First-principles data

Task: estimate the DFT-r2SCAN result for Mg₆InSn (space group P4/mmm, #123).
Answer: indium electric field gradient (Vzz) -1.94 ×10²¹ V/m², EFG asymmetry (In) 0.00, modulus of the indium nuclear quadrupole coupling e²Qq/h 36.3 MHz, highest-frequency In NQR line 6.05 MHz, tin electric field gradient (Vzz) 1.25 ×10²¹ V/m² and EFG asymmetry (Sn) 0.00

Q: What does r²SCAN+U give for KZnPuBr₆ (space group P3̄1c, #163)?
A: The potassium electric field gradient (Vzz) is -0.44 ×10²¹ V/m², the EFG asymmetry (K) is 0.14, the modulus of the potassium nuclear quadrupole coupling e²Qq/h is 0.647 MHz, the highest-frequency K NQR line is 0.325 MHz, the zinc electric field gradient (Vzz) is -0.35 ×10²¹ V/m² and the EFG asymmetry (Zn) is 0.52.

Task: estimate the DFT-r2SCAN result for NaCe₄N₅ (space group C2/m, #12).
Answer: sodium electric field gradient (Vzz) -1.09 ×10²¹ V/m², EFG asymmetry (Na) 0.76, modulus of the sodium nuclear quadrupole coupling e²Qq/h 2.73 MHz and highest-frequency Na NQR line 1.49 MHz

Q: What does DFT-r2SCAN give for Cu2PdTe4 (space group Imma)?
A: The palladium electric field gradient (Vzz) is -2.62 ×10²¹ V/m², the EFG asymmetry (Pd) is 0.30, the modulus of the palladium nuclear quadrupole coupling e²Qq/h is 41.7 MHz and the highest-frequency Pd NQR line is 12.3 MHz.

Q: What does DFT-r2SCAN give for CaPd2Al5 (space group Immm)?
A: The calcium electric field gradient (Vzz) is 2.97 ×10²¹ V/m², the EFG asymmetry (Ca) is 0.15, the modulus of the calcium nuclear quadrupole coupling e²Qq/h is 2.93 MHz, the highest-frequency Ca NQR line is 0.626 MHz, the palladium electric field gradient (Vzz) is -1.92 ×10²¹ V/m² and the EFG asymmetry (Pd) is 0.45.

Task: estimate the DFT-r2SCAN result for PdAu6Sn (space group P-6m2).
Answer: tin electric field gradient (Vzz) 1.67 ×10²¹ V/m² and EFG asymmetry (Sn) 0.00

Q: What does r²SCAN+rVV10 give for Rb₂K₂ZnP₂ (space group R3̄m, #166)?
A: The phosphorus electric field gradient (Vzz) is 1.83 ×10²¹ V/m² and the EFG asymmetry (P) is 0.00.

Task: estimate the DFT-r2SCAN result for VZn₂ (space group I4/mmm, #139).
Answer: vanadium electric field gradient (Vzz) -0.65 ×10²¹ V/m², EFG asymmetry (V) 0.06, modulus of the vanadium nuclear quadrupole coupling e²Qq/h 0.819 MHz, highest-frequency V NQR line 0.175 MHz, zinc electric field gradient (Vzz) -2.80 ×10²¹ V/m² and EFG asymmetry (Zn) 0.13

Q: What does DFT-r2SCAN give for MnCoSn (space group Pmmn)?
A: The manganese electric field gradient (Vzz) is 7.95 ×10²¹ V/m², the EFG asymmetry (Mn) is 0.16, the modulus of the manganese nuclear quadrupole coupling e²Qq/h is 63.4 MHz and the highest-frequency Mn NQR line is 18.9 MHz.

Task: estimate the DFT-r2SCAN result for Ca6MgZn (space group I4/mmm).
Answer: magnesium electric field gradient (Vzz) -0.18 ×10²¹ V/m², EFG asymmetry (Mg) 0.00, modulus of the magnesium nuclear quadrupole coupling e²Qq/h 0.860 MHz, highest-frequency Mg NQR line 0.258 MHz, zinc electric field gradient (Vzz) 1.13 ×10²¹ V/m² and EFG asymmetry (Zn) 0.00

Q: What does r²SCAN+rVV10 give for MgCdMnTe₃ (space group P3m1, #156)?
A: The magnesium electric field gradient (Vzz) is 0.038 ×10²¹ V/m², the EFG asymmetry (Mg) is 0.35, the modulus of the magnesium nuclear quadrupole coupling e²Qq/h is 0.181 MHz, the highest-frequency Mg NQR line is 0.053 MHz, the cadmium electric field gradient (Vzz) is -0.129 ×10²¹ V/m² and the EFG asymmetry (Cd) is 0.87.

Task: estimate the r²SCAN+rVV10 result for MgCdInCl₅ (space group C2/c, #15).
Answer: magnesium electric field gradient (Vzz) -0.67 ×10²¹ V/m², EFG asymmetry (Mg) 0.52, modulus of the magnesium nuclear quadrupole coupling e²Qq/h 3.22 MHz, highest-frequency Mg NQR line 0.922 MHz, cadmium electric field gradient (Vzz) -5.56 ×10²¹ V/m² and EFG asymmetry (Cd) 0.38

Task: estimate the r²SCAN+rVV10 result for Y₆As₂TeSe₃ (space group C2/m, #12).
Answer: arsenic electric field gradient (Vzz) 1.08 ×10²¹ V/m², EFG asymmetry (As) 0.08, modulus of the arsenic nuclear quadrupole coupling e²Qq/h 8.16 MHz, highest-frequency As NQR line 4.08 MHz, tellurium electric field gradient (Vzz) -1.75 ×10²¹ V/m² and EFG asymmetry (Te) 0.09

Q: What does DFT-r2SCAN give for Na3Pu3VS8 (space group R-3m)?
A: The sodium electric field gradient (Vzz) is -0.28 ×10²¹ V/m², the EFG asymmetry (Na) is 0.70, the modulus of the sodium nuclear quadrupole coupling e²Qq/h is 0.692 MHz, the highest-frequency Na NQR line is 0.373 MHz, the vanadium electric field gradient (Vzz) is 5.90 ×10²¹ V/m² and the EFG asymmetry (V) is 0.00.

Task: estimate the DFT-r2SCAN result for Ti₃ZnC₂ MAX phase.
Answer: zinc electric field gradient (Vzz) -10.2 ×10²¹ V/m², EFG asymmetry (Zn) 0.00, modulus of the zinc nuclear quadrupole coupling e²Qq/h 30.1 MHz, highest-frequency Zn NQR line 9.04 MHz, carbon electric field gradient (Vzz) 0.36 ×10²¹ V/m² and EFG asymmetry (C) 0.00

Task: estimate the DFT-r2SCAN result for Cs₄Nb₃Si₄O₁₇ (space group C2/m, #12).
Answer: silicon electric field gradient (Vzz) 2.26 ×10²¹ V/m² and EFG asymmetry (Si) 0.58

Q: What does r²SCAN+rVV10 give for tetragonal LaBiOS₂?
A: The lanthanum electric field gradient (Vzz) is 10.4 ×10²¹ V/m², the EFG asymmetry (La) is 0.00, the modulus of the lanthanum nuclear quadrupole coupling e²Qq/h is 51.6 MHz, the highest-frequency La NQR line is 11.1 MHz, the bismuth electric field gradient (Vzz) is -60.9 ×10²¹ V/m² and the EFG asymmetry (Bi) is 0.00.

Task: estimate the r²SCAN+rVV10 result for Ag₂HgSnTe₂S₂ (space group C2, #5).
Answer: sulfur electric field gradient (Vzz) 10.4 ×10²¹ V/m², EFG asymmetry (S) 0.75, modulus of the sulfur nuclear quadrupole coupling e²Qq/h 17.5 MHz and highest-frequency S NQR line 9.54 MHz

Q: What does DFT-r2SCAN give for YHf₄Rh₅ (space group P4/mmm, #123)?
A: The yttrium electric field gradient (Vzz) is -9.47 ×10²¹ V/m² and the EFG asymmetry (Y) is 0.00.

Task: estimate the r²SCAN+rVV10 result for TlPbI₃ (space group Cmcm, #63).
Answer: thallium electric field gradient (Vzz) 5.06 ×10²¹ V/m², EFG asymmetry (Tl) 0.55, lead electric field gradient (Vzz) 2.12 ×10²¹ V/m² and EFG asymmetry (Pb) 0.02

Q: What does DFT-r2SCAN give for SrZnOS (space group P6₃mc, #186)?
A: The sulfur electric field gradient (Vzz) is -5.51 ×10²¹ V/m², the EFG asymmetry (S) is 0.00, the modulus of the sulfur nuclear quadrupole coupling e²Qq/h is 9.25 MHz and the highest-frequency S NQR line is 4.62 MHz.

Task: estimate the DFT-r2SCAN result for Mn₅Ge₃ (space group P6₃/mcm, #193).
Answer: germanium electric field gradient (Vzz) 8.40 ×10²¹ V/m², EFG asymmetry (Ge) 0.64, modulus of the germanium nuclear quadrupole coupling e²Qq/h 39.8 MHz and highest-frequency Ge NQR line 6.41 MHz

Q: What does DFT-r2SCAN give for SrPt₂Al (space group Pnma, #62)?
A: The strontium electric field gradient (Vzz) is -1.88 ×10²¹ V/m², the EFG asymmetry (Sr) is 0.71, the modulus of the strontium nuclear quadrupole coupling e²Qq/h is 13.9 MHz, the highest-frequency Sr NQR line is 2.22 MHz, the aluminum electric field gradient (Vzz) is 1.41 ×10²¹ V/m² and the EFG asymmetry (Al) is 0.40.

Q: What does DFT-r2SCAN give for Gd₃AgSnS₇ (space group P6₃, #173)?
A: The tin electric field gradient (Vzz) is -3.50 ×10²¹ V/m² and the EFG asymmetry (Sn) is 0.00.